First-principles data

Task: estimate the r2SCAN molecular dynamics result for the recoil ejection of AlCl from the surface of reconstructed OH-terminated amorphous Al2O3 after addition of HCl at 0.9 per nm² (kick along the outward normal to the group fragment of 1 Al and 1 Cl as a whole, which has 4 Al-O bonds to the surface and whose Al lies 2.50 Å below the highest atom, 1.11 nm² cell at 0 K, one trajectory after a recoil of 20.39 eV) (remark: a learned potential made the glass).
Answer: kinetic energy of the fragment of 1 Al and 1 Cl along the normal (at 65.42 fs) 4.39 eV, kinetic energy of the fragment of 1 Al and 1 Cl along the normal (at 80.42 fs) 3.93 eV and kinetic energy of the fragment of 1 Al and 1 Cl along the normal (at 93.92 fs) 3.61 eV